First-principles data

PBEsol run on MnRhCoZn (space group F-43m), neutral Co-on-Zn antisite, 32-atom cell, from the pure elements finished: E_f = 0.92 eV
r²SCAN run on Cs2CuMnCl6 (cesium copper manganese chloride) (space group I4/mmm), neutral H_i defect, pure-element reservoirs, 30-atom supercell (remark: doubtful) finished: E_f = 0.34 eV
r²SCAN run on Sc3InO (scandium indium oxide) (space group Pm-3m), neutral V_O defect, pure-element reservoirs, 35-atom supercell finished: E_f = 6.85 eV
PBEsol run on BiRu2AlO6 (bismuth ruthenium aluminum oxide) (space group R3), neutral V_Al defect, pure-element reservoirs, 40-atom supercell (remark: doubtful) finished: E_f = 4.89 eV
r2SCAN+D3(BJ)-ATM run on potassium lutetium tungstate (space group C2/c), neutral V_O defect (site 3 of 4), pure-element reservoirs, 48-atom supercell finished: E_f = 5.75 eV
rev-vdW-DF2 run on Ba2Rh3IrSn4 intermetallic (space group P-4m2), neutral V_Rh defect (4-fold site), pure-element reservoirs, 30-atom supercell (remark: doubtful: it includes the strain energy of another functional's geometry) finished: E_f = 0.05 eV
r²SCAN run on Ba3Mg2Cu2Sb4 (barium magnesium copper antimonide) (space group P-3m1), neutral V_Sb defect (4-fold site), pure-element reservoirs, 44-atom supercell finished: E_f = 3.62 eV
PBEsol run on Ca2MgSbBi (space group Cmc21), neutral Ca_Mg defect, pure-element reservoirs, 30-atom supercell finished: E_f = -0.22 eV
PBEsol run on SrCa2YSe4 (strontium calcium yttrium selenide) (space group P2/m), neutral V_Y defect, pure-element reservoirs, 32-atom supercell finished: E_f = 1.79 eV
r²SCAN run on Na2BaSiSe4 (space group I-42m), neutral Se_Na defect, pure-element reservoirs, 32-atom supercell finished: E_f = 3.85 eV
PBEsol run on CdZn3STe3 (space group Pm), neutral V_S defect (next to 2 Cd and 2 Zn), pure-element reservoirs, 32-atom supercell finished: E_f = 3.10 eV
PET-MAD-S 1.6 (machine-learned potential) run on Zr2Ta3C5 (zirconium tantalum carbide) (space group I4/mmm), neutral V_Ta defect (site 1 of 2), pure-element reservoirs, 50-atom supercell finished: E_f = 5.06 eV